Calculated properties

RPA gives hexagonal ZnSe an energy of the magnesium compound's zinc blende above its rock salt by the RPA of 12 meV per formula unit.